Calculated properties

dissociative electron attachment to gas-phase ZrFCl2 yielding Cl⁻ and ZrFCl by CCSD(T)//ωB97X-D3(BJ) (remark: not checked against measurements) → reaction threshold energy from thermochemistry at 0 K 1.84 eV